bare (-111) surface of monoclinic ZrO2, Co atom (in C12H10Co2O6; bonded to 6 C and Co) of reacted dicobalt hexacarbonyl tert-butylacetylene (rearranged), coverage 0.75 per nm² / r2SCAN+rVV10 (remark: other products may be lower) / shortest Co–C bond length: 1.75 Å / max. Co-C bond distance: 2.31 Å / internuclear distance of the cobalt-cobalt bond: 2.46 Å / height h above the top non-H atom of the adsorbate-free slab: 3.0 Å
clean Ir(111), Co atom (bonded to 4 C, and to Ir of the surface) of intact adsorbed dicobalt hexacarbonyl tert-butylacetylene, coverage 0.63 per nm² / r2SCAN+rVV10 (remark: partly dissociated, with a bond stretched by over 18%; at best metastable, as a reacted form is lower) / shortest Co–C bond length: 1.74 Å / max. Co-C bond distance: 2.00 Å / r(Co_ads–Ir_surf): 2.56 Å / height h above the top non-H atom of the adsorbate-free slab: 2.1 Å